{"compound": "Mg2Cd3Zn3O8", "space_group": "P3m1", "method": "DFT-LDA", "remark": "doubtful: it includes the strain energy of another functional's geometry", "formation energy [eV per atom]": -1.67}
{"compound": "Al2GaInSb4", "space_group": "Pm", "method": "PET-OMAD-S (machine-learned potential)", "lowest optical phonon at the zone centre (negative if imaginary) [cm⁻¹]": 37.57}